According to r2SCAN-D4//ωB97X-D3(BJ), gaseous MoCl2Br2 (name: dibromodichloromolybdenum) (remark: not checked against measurements) has a vertical ionization energy of 8.44 eV, an adiabatic ionization energy of 8.40 eV, a vertical electron affinity of 1.83 eV, an adiabatic electron affinity of 2.59 eV and an anion vertical detachment energy of 3.18 eV.
According to r²SCAN, wurtzite-structure Al₀.₆₇Sc₀.₃₃N with 8.33% of its cation sites occupied by Ga ((0001) film at -3% biaxial strain, one quasi-random Al28Sc16Ga4N48 cell, single domain) (remark: not checked against measurements) has a piezoelectric constant e33 of 1.34 C/m², a piezoelectric constant e31 of -0.75 C/m², a piezoelectric constant e15 of -0.47 C/m² and a piezoelectric constant e31,f of a clamped film of -1.37 C/m².
At the LC-ωPBE-D3(BJ)/SMD//B3LYP-D4 level, the aqueous cleavage of the Si-Ge bond of Si(OSiH3)(GeH3)2-GeH3 (a cluster model of SiGe under its native oxide) by HF (3 further explicit waters, etchant at 1 mol/L, an alternative to the lowest path found, associative path) (remark: this method missed its lab check; ωB97M-V's barriers for Ge and SiGe are far above those from measured etch rates) shows a Gibbs energy barrier at 25 °C (largest rise from the reactants or any minimum reached first) of 97.6 kJ/mol.
According to CCSD(T)//PBE0-D3(BJ), the gas-phase reaction NiCp2 + H2O → NiCp(OH) + CpH (remark: not checked against measurements; the program warned about an electronic state) has a reaction enthalpy at 298 K of 123.0 kJ/mol.
According to r2SCAN+rVV10, an unsupported 8-cation-layer (011) slab cleaved from ferroelectric o-Hf₀.₅Zr₀.₅O₂ (Pca21) (polar axis c, Hf and Zr in alternate planes, with 1 × (F⁻ added on the positive face and H⁺ added on the negative face) per 37 Å² cell) (remark: not checked against measurements) has an effective coordination number in cation layer 7 (counted from the polarization's positive face) of 6.8 and an effective coordination number in cation layer 8 (counted from the polarization's positive face) of 5.3.
At the r²SCAN level, an In atom (bonded to 6 O; 2.32 Å from the defect) at an O vacancy (charge 0; the missing O was bonded to 2 In and 2 Ga; nearest metals In at 1.9 Å, Ga at 2.2 Å, In at 2.3 Å, Ga at 2.4 Å and In at 2.9 Å) in amorphous In-Ga-Zn-O (In:Ga:Zn = 3:2:1) (remark: not checked against measurements; a learned potential made the glass; with the core hole its sign may differ) shows an initial-state In 1s binding-energy shift (relative to its element's mean in the defect-free film) of 0.65 eV and an initial-state In 1s binding-energy shift (relative to the same atom without the defect) of 0.50 eV.
At the r2SCAN+rVV10 level, a Cl atom (in Cl3MoO; bonded to Mo) of reacted MoOCl4 (split into Cl3MoO (on Ir) and Cl (on Ir)) on clean Ir(111) surface (coverage 0.98 per nm²) (remark: other products may be lower) shows a bond length Cl-Mo of 2.29 Å and a height above the adsorbate-free surface's top heavy atom of 4.0 Å.
At the RPBE level, a single adatom of Mo on Ta(110) with one quarter of its top-layer sites taken by Au (remark: the same calculation in r2SCAN+rVV10 missed its lab check on metal adatoms; the added element's arrangement is assumed) shows an adsorption energy from the free atom (negative if bound) of -4.358 eV.